Calculated properties

[PBEsol] CsFeS2O8 (space group P-3) (remark: not the ground state): elastic tensor component C13 = 15.80 GPa, elastic tensor component C33 = 32.43 GPa, elastic tensor component C44 = 16.86 GPa, maximum atom-resolved spin moment = 3.952 Bohr magnetons, Poisson's ratio (Voigt–Reuss–Hill average) = 0.195
[r2SCAN] HfZrCr4 (space group #216): a-axis length = 7.082 Å
[PBEsol] Ag8In3 (space group #12): incompressibility = 102 GPa
[HSE06] BaCuSi (space group #187), (11-20) facet, slab thickness = 6.2 Å (remark: doubtful: it includes the strain energy of another functional's geometry): surface energy γ = 0.71 J/m²